DFT results

Compound & Space group & Case & Functional & Remark & Result \\
\hline
La2MoN2O2 & P-6m2 & at 10 GPa & DFT (PBEsol) & - & calculated E$_{gap}$ 0.00 eV \\
rhombohedral Sr$_{4}$HgCdGe$_{2}$ & R$\bar{3}$m, rhombohedral & -1% equibiaxial strain in (11$\bar{2}$0) & DFT (PBE) & - & elastic strain energy 1.325 meV/atom; mean biaxial stress (tension positive) -0.705 GPa \\
hexagonal PbCdSSe & P6$_{3}$mc, hexagonal & uniaxially strained by -1.5% along [0001] & DFT (PBE) & without LO-TO splitting & ω$_{max}$(Γ) 207 cm⁻¹ \\
trigonal In$_{2}$SeS & P$\bar{3}$m1, trigonal & -4.5% equibiaxial strain in (0001) & PBE+D4 & - & lowest ω$_{opt}$(Γ) (< 0 if imaginary) 11.10 cm⁻¹ \\